{"compound": "Si", "system": "Au-In pair (AuSi–InSi), charge +1, spin 1/2, about Cs symmetry, nucleus: Au with 3 Si at 2.40 to 2.43 Å and 1 In at 2.73 Å, part of the defect, 2.4 Å from the atom with the most spin", "method": "PBEsol on HSE06 geometries", "remark": "transition-metal guests' couplings missed their lab check", "isotropic part of the ¹⁹⁷Au hyperfine tensor [MHz]": -11.2, "axial hyperfine constant b of the ¹⁹⁷Au nucleus (where A∥ = a + 2b) [MHz]": 11.7}